Simulation summary

We ran r2SCAN+rVV10 on HgICl (space group Cmc2₁, orthorhombic) and found that its calculated smallest valence-to-conduction band separation at the same k-point is 2.37 eV.